Crystal	Symmetry	Case	Theory	Remark	Surface energy γ [J m-2]
Ba$_{6}$ZrO$_{8}$(410) slab	Fm$\bar{3}$m	-	DFT (r2SCAN)	-	0.58
Fe$_{5}$Ge(01$\bar{1}$2) slab	P$\bar{3}$m1	-	DFT (r2SCAN)	-	2.06
Ba2Ag2HfSe5	C2/m	(10-1) surface	r²SCAN+rVV10	-	0.57
NiRh$_{4}$Si$_{2}$(0001) slab	R$\bar{3}$m	-	DFT (r2SCAN)	-	1.93
Mn$_{2}$FeB$_{2}$(010) slab	Cmmm	-	DFT (r2SCAN)	-	2.54
BiInO$_{2}$(10$\bar{1}$1) slab	P6$_{3}$/mmc	-	r²SCAN+rVV10	-	0.95
Zn$_{2}$Ge$_{2}$AsP$_{3}$(11$\bar{1}$) slab	C2	-	DFT (r2SCAN)	-	0.83
LiScSe$_{2}$(0001) slab	R$\bar{3}$m	-	r²SCAN+rVV10	-	0.51
CaNi$_{2}$GeSb(103) slab	I4mm	spin-unpolarized	DFT (r2SCAN)	-	0.75
CaNi2SnAs	I4mm	(105) surface, no spin	DFT (r2SCAN)	-	0.79
MnRh$_{3}$(100) slab	Pm$\bar{3}$m	-	DFT (r2SCAN)	-	2.42
Ba$_{5}$Y$_{8}$Mn$_{4}$O$_{21}$(211) slab	I4/m	-	DFT (r2SCAN)	-	1.16
NiAs-type manganese(II) selenide(11$\bar{2}$4) slab	P6$_{3}$/mmc	-	DFT (r2SCAN)	-	0.56
Ba3LaH8	Pm-3m	(111) surface	DFT (r2SCAN)	-	0.36
alpha2-trititanium aluminide(20$\bar{2}$1) slab	-	-	DFT (r2SCAN)	-	2.12
B2 titanium aluminide(211) slab	Pm$\bar{3}$m	-	DFT (r2SCAN)	-	1.67
Ca$_{2}$NiIrO$_{6}$(10$\bar{1}$) slab	P2$_{1}$/c	-	DFT (r2SCAN)	may be polar	1.37
Y$_{5}$Al$_{3}$C$_{4}$(31$\bar{2}$) slab	C2/m	-	DFT (r2SCAN)	-	0.98
BaPd$_{2}$InSn(113) slab	P4/nmm	-	DFT (r2SCAN)	-	0.79
KHS$_{3}$(001) slab	P2$_{1}$	-	r²SCAN+rVV10	-	0.28
KAg$_{9}$Zn$_{2}$(111) slab	I4$_{1}$/amd	-	DFT (r2SCAN)	-	0.83
half-Heusler ZrRhBi(111) slab	-	-	DFT (r2SCAN)	may be polar	1.67
Tl$_{3}$PmS$_{3}$(101) slab	P2$_{1}$/m	-	r²SCAN+rVV10	-	0.25
D03 Fe$_{3}$Ga(331) slab	Fm$\bar{3}$m	-	DFT (r2SCAN)	-	2.01